Simulation summary

| Compound | Space group | Case | Functional | Result |
|---|---|---|---|---|
| Cs<sub>2</sub>ZnSnTe<sub>4</sub> | No. 121 | - | hybrid DFT (HSE06) | calculated band gap 1.54 eV |
| IrGe | No. 62 | - | DFT (r2SCAN) | shear modulus of elasticity 68 GPa; Young's modulus (Y) 182 GPa |
| MoNiP | No. 189 | (10-10) surface, nonmagnetic calculation | DFT (r2SCAN) | workfunction 4.20 eV |
| Mn<sub>6</sub>FeSnN<sub>2</sub> | No. 123 | - | DFT (r2SCAN) | E<sub>f</sub> -0.29 eV atom⁻¹ |